α-BeO, interstitial In diffusion, path: the lowest for long-range travel, charge +1 by DFT-PBEsol (remark: a rival form or path lies close; not checked against measurements) → ΔP_min, lowest principal value of the transition-state elastic dipole tensor less the orientational average of the ground-state one (P > 0 for expansion) -2.5 eV, ΔP2 (ΔP1 ≤ ΔP2 ≤ ΔP3), principal values of the saddle-point elastic dipole minus the orientation-averaged ground-state dipole, positive = expansive 2.2 eV, largest principal value of the saddle-point elastic dipole tensor relative to the orientationally averaged ground-state dipole tensor (positive for lattice expansion) 16.1 eV
interstitial Na near the interface of amorphous Al2O3 on amorphous InGaZn4O7, 1.4 Å into the amorphous Al2O3 from interface 1, bonded to 6 O at charge +1 by TASK (remark: one site in one model; shallow levels aren't counted) → only stable charge state within the gap of amorphous InGaZn4O7 1 e
InN (P63mc) with Se on 6.25% of the N sites (2.0×10²¹ cm⁻³), periodic array of neutral dopants, at the undoped r2SCAN lattice, no spin-orbit coupling by LAK on r2SCAN geometries (remark: the same calculation in HSE06 missed its lab check) → Burstein–Moss shift of the undoped host at the same electron concentration in the rigid-band approximation 2.276 eV, electron effective mass from the plasma frequency (undoped host, rigid bands, same n) 0.556 m_0, unscreened plasmon energy of the undoped host at matched electron density in the rigid-band approximation (RBA) 2.23 eV
dissociation step *RuH(PF3)2 → *RuH(PF3) + *PF3 on the (110) facet of RuAl terminated by both Al and Ru by RPBE//rev-vdW-DF2 (remark: this method puts whole depositions too far uphill; a ligand is bound by another atom than usual) → reaction energy E_rxn, non-interacting separate adsorbates -0.73 eV
GaAs (F-43m, cubic), vacant As site at the perfect dislocation of pure screw character, Burgers vector 1/2⟨110⟩, line along ⟨110⟩, core structure: glide set, reconstructed with a double period, one defect per 16.0 Å of line by dielectric-dependent r2SCAN hybrid on r2SCAN geometries (remark: the same calculation in r2SCAN missed its lab check in Si) → Eb to the dislocation (Eb > 0 attractive), EF at midgap, q_core = -1, q_bulk = +1 2.18 eV
CHF3 adsorbed on the clean GaN(10-10) surface, 1.01 intact molecules per nm² by RPBE-D3//r2SCAN+rVV10 (remark: not checked against measurements) → ΔE_ads (negative means binding) -0.33 eV
gaseous Cu(hfac)2, name: bis(hexafluoroacetylacetonato)copper by binary-encounter-Bethe (BEB) theory on Hartree-Fock orbitals with an ωB97M-V threshold (remark: not checked against measurements) → kiz (Maxwellian, Te = 2 eV) 1.9e-16 m³/s, kiz (Maxwellian, Te = 3 eV) 1.8e-15 m³/s, kiz (Maxwellian, Te = 5 eV) 1.6e-14 m³/s, kiz (Maxwellian, Te = 10 eV) 1.2e-13 m³/s
perovskite BaZrO3 with 1 Na for Ba and 1 F for O in 8 formula units, lowest arrangement found, stress-free, space group Amm2, pseudocubic axes a ≤ b ≤ c by r2SCAN+rVV10 (remark: not checked against measurements; includes local shifts around the defects) → mean polar displacement Δ_Zr along a 0.005 Å, b component of the average Zr polar displacement 0.005 Å, average polar displacement of Zr along c 0.000 Å, ionic polarisation using formal charges 0.5 μC/cm2
α-Al2O3 (R-3c, rhombohedral), Mg_Al–Si_Al, charge 0, atom: O with 1 Si at 1.84 Å, 2 Al at 1.84 to 1.89 Å and 1 Mg at 2.11 Å, 1.8 Å from the defect by HSE06 ΔSCF on r2SCAN geometries (remark: such values missed their lab check) → O 1s core-level shift (CLS) referenced to the ideal bulk crystal 0.12 eV
TiSi2 (Cmcm, orthorhombic), unsupported (001) film with a thickness of 1.07 nm, made, 6-layer slab by PBEsol on rescaled r2SCAN geometries (remark: this method missed its lab check on elements' work functions) → work function 4.51 eV
CH3CH2I(ads) → C2H5(ads) + I(ads) on Ir(111) at a Cl precoverage of 7.8 nm⁻², in-plane cell area 1.03 nm² by rev-vdW-DF2 (remark: the barrier may be too high, as the path starts above the reactants' lowest state; the layer rearranges into a higher form than its reference, and a lower one may exist; the search may have missed a lower arrangement of the layer; a lower path, on which other bonds change too, may exist) → carbon-iodine distance in the activated complex (bond being broken) 3.16 Å, imaginary frequency of the transition state (magnitude, rigid slab) 83 1/cm, net atomic Bader charges summed over the adsorbate in the transition state 0.46 e, ΔZPE‡ (forward) -0.09 eV
the reaction MoO2Br2* → MoOBr2* + O* on Si-terminated Mo3Si(110) precovered with 17.7 Mo per nm², 1.35 nm² cell by harmonic transition-state theory on rev-vdW-DF2 (remark: this method missed its lab check on clean surfaces' barriers; the barrier may be too high, as the path starts above the reactants' lowest state; may be too fast, as any rise to the separated fragments isn't counted) → log10 of the reaction probability per gas-surface collision at 300 °C 0.0